Simulation summary

[r²SCAN] amorphous InGaZnO4 (cooled at 270 K/ps), O atom (bonded to 1 In, 1 Ga and 1 Zn; 3.04 Å from the defect) at an O vacancy (charge 0; the missing O was bonded to 1 In, 1 Ga and 2 Zn; nearest metals Ga at 1.5 Å, Zn at 1.8 Å, In at 2.3 Å, Zn at 2.6 Å and Ga at 3.4 Å) (remark: not checked against measurements; a learned potential made the glass; the structure isn't a minimum in HSE06; includes a lasting rearrangement of the glass; with the core hole its sign may differ): ΔEB(O 1s, initial state) with respect to the pristine-film O average = -0.37 eV, initial-state contribution to the O 1s binding energy shift, referenced to the same atom with no defect present = -0.05 eV